DFT results

1. MgGa2SnN4 [#25]: r²SCAN strong optical absorption onset E_onset at 10 μm⁻¹ 2.993 eV, reflectivity R(λ = 589 nm) 19.32 %, index of refraction at 589 nm 2.539, 589 nm extinction coefficient 0.252, index of refraction at 193 nm 2.517, 193 nm extinction coefficient 1.198
2. Cu2VSeO3 [#8]: r2SCAN+D3(BJ) strong optical absorption onset E_onset at 10 μm⁻¹ 0.421 eV, reflectivity R(λ = 589 nm) 29.24 %, index of refraction at 589 nm 2.902, 589 nm extinction coefficient 1.086, index of refraction at 193 nm 1.780, 193 nm extinction coefficient 0.919
3. MgPb3Se2Te2 [#35]: r2SCAN0 strong optical absorption onset E_onset at 10 μm⁻¹ 2.547 eV, reflectivity R(λ = 589 nm) 36.23 %, index of refraction at 589 nm 4.023, 589 nm extinction coefficient 0.047, 193 nm extinction coefficient 1.866
4. RbAlSe2O8 [P-3m1], at 8 GPa: HSE06 strong optical absorption onset E_onset at 10 μm⁻¹ 6.749 eV, reflectivity R(λ = 589 nm) 6.303 %, index of refraction at 589 nm 1.671, 589 nm extinction coefficient 0.000, index of refraction at 193 nm 1.967, 193 nm extinction coefficient 0.027